According to transition-state theory on RPBE//r²SCAN+rVV10, the reaction SiCl3* + H* → SiCl2* + HCl(g) (elimination from an adsorbed fragment; the group's Cl leaves with the other site's H, and its Si atom bonds to that site) at the two atoms of one dimer (Ge-SiCl3 and Ge-H) on otherwise H-covered Si(001)-2×1 (2.36 nm² cell) (remark: not checked against measurements) has a log10 of the rate constant of crossing the barrier in s⁻¹ (400 °C) of -3.4, a log10 of the rate constant of crossing the barrier in s⁻¹ (600 °C) of 0.7, a log10 of the rate constant of crossing the barrier in s⁻¹ (800 °C) of 3.2 and a log10 of the rate constant of crossing the barrier in s⁻¹ (1000 °C) of 5.0.

According to optB88-vdW//rev-vdW-DF2, the surface reaction SiH4* → SiH3* + H* on the silicon-terminated (111) face of C54-phase TiSi2 at an initial CH3CH(CH3)O coverage of 4.4 per nm² (in-plane cell area 1.36 nm²) (remark: the same calculation in rev-vdW-DF2 missed its lab check on clean surfaces' barriers; the surface itself rearranges; an adsorbed state may be short-lived; the layer has a lower arrangement that the search missed; counts from the reactant's rearranged layer; the top may be too high, as its layer is in a higher form than the reactant's; the search may have missed a lower arrangement of the layer) has a reverse activation barrier from the separately adsorbed products of 0.70 eV.

At the TASK on r²SCAN geometries level, Ge-doped 3C-SiC (F-43m) with 3.12% of the C sites substituted (1.5×10²¹ cm⁻³) (neutral dopants on a regular lattice, r2SCAN cell of the dopant-free crystal, SOC off) (remark: not checked against measurements) shows a shift of the conduction band edge on doping (aligned at the host's cores) of -0.024 eV, a spectral weight kept by the conduction band edge of 98 % and a share of the conduction band edge on Ge of 2.6 %.

At the r²SCAN+rVV10 level, a 4-atom Mo cluster on a free monolayer of MoS2, with one top S in 16 missing (lowest form found, unreacted with the surface) (remark: this method missed its lab check; each separated part has a vacancy of its own; rests on an intact structure that is metastable against reacting with the surface) shows a binding energy per atom against isolated adatoms (positive if bound) of -0.06 eV, an energy to detach one atom as an isolated adatom of 0.35 eV and an energy to split into adsorbed clusters of 2 and 2 atoms of -0.05 eV.

At the RPBE ΔSCF on r²SCAN+rVV10 geometries level, an F atom (bonded to I, and to Cu of the surface; F-I 2.13 Å, F-surface Cu 2.12 Å; one of 2 alike) of intact adsorbed IF5 on bare Cu(111) (coverage 1.14 per nm²) (remark: its lab check passed, but had no case like this; partly dissociated, with a bond stretched by over 18%) shows a core-level F 1s binding energy (from the Fermi level, calibrated to one measured line) of 683.24 eV.

According to r²SCAN with HSE06 band edges, a N interstitial in zincblende aluminum monophosphide (remark: a lower state may be missing) has a zero phonon line (hole capture at charge -1) of 1.68 eV, a relaxation energy (hole capture at charge -1) of 0.54 eV, a mean phonon energy (hole capture at charge -1) of 52 meV, a lower bound on the Huang Rhys factor (hole capture at charge -1) of 10.3, a classical barrier to nonradiative capture (hole capture at charge -1) of 0.60 eV and an emission width at 300 K (hole capture at charge -1) of 0.45 eV.

According to DFT-PBEsol, Fe_4 cluster on monolayer WSe2 (best structure from the search, no reaction with the substrate) (remark: the same calculation in r2SCAN+rVV10 missed its lab check) has a binding energy per atom against isolated adatoms (positive if bound) of 1.06 eV, an energy to detach one atom as an isolated adatom of 2.02 eV, an energy per atom relative to the bulk metal of 2.47 eV and a binding energy per atom against free atoms (positive if bound) of 3.19 eV.

According to r²SCAN on r²SCAN+rVV10 geometries, a C atom (bonded to H, 2 C and Ru; one of 7 alike) of intact adsorbed Ru(EtCp)2 on (2×2)-O_hcp/Ru(0001) at θ_O = 0.25 (adsorbed at a surface density of 0.99 × 10¹⁴ per cm²) (remark: the hole is probably overscreened in this small cell) has a Bader charge of C (with the core hole, counting its charge) of -1.23 e and an adsorbate's gain of Bader electrons with the core hole (which overstates the charge transfer) of 0.45.

According to DFT-HSE06, tetragonal (P42/nmc) ZrO2:Y with Y at a cation-site fraction of 6.25% and compensating V_O at an O-site fraction of 1.56% (unstressed, disorder represented by a single Zr30Y2O63 quasirandom cell) (remark: the same calculation in r2SCAN+rVV10 missed its lab check) has a mean static permittivity (at fixed strain) of 43.4, a lowest principal static permittivity (at fixed strain) of 20.9, a middle principal static permittivity (at fixed strain) of 53.5 and a highest principal static permittivity (at fixed strain) of 55.8.

At the DFT-r2SCAN level, a Zn atom (neighbours O at 1.90, 1.93 and 2.11 Å; H at 1.55 Å; nearest metal Zn at 2.55 Å; 1.55 Å from the defect) at an O vacancy holding one H (charge -1; as H on metal; the missing O was bonded to 1 In and 3 Zn; nearest metals Zn at 1.5 Å, Zn at 2.0 Å, Zn at 2.1 Å, In at 2.1 Å and In at 3.5 Å) in amorphous oxide of In and Zn in the atomic ratio 1:3 (remark: such values missed their lab check; a learned potential made the glass; it may ionize in a larger cell; metals trap two of the electrons, and in HSE06 such forms are almost never as stable as charge +1; the sign means little, as η is near 1) shows a quadrupole coupling C_Q of ⁶⁷Zn of -27.9 MHz and a field-gradient asymmetry η of 0.89.

At the DFT-r2SCAN level, a Zn atom (neighbours O at 1.86, 2.06 and 2.08 Å; H at 1.59 Å; nearest metal In at 2.96 Å; 1.59 Å from the defect) at interstitial H (charge -1; as H on metal; nearest metals Zn at 1.6 Å, Zn at 1.7 Å, In at 3.3 Å, Zn at 3.4 Å and Zn at 3.4 Å) in amorphous InGaZnO4 of low density (5.24 g/cm³) (remark: such values missed their lab check; a learned potential made the glass; usually not the lowest form at this charge; the sign means little, as η is near 1) shows a quadrupole coupling C_Q of ⁶⁷Zn of 25.4 MHz and a field-gradient asymmetry η of 0.96.

At the RPBE//rev-vdW-DF2 level, the reaction CH3OH* → CH3O* + H* on Si-terminated CoSi2(111) (remark: not checked against measurements) shows a reaction energy (each species adsorbed separately) of -0.58 eV.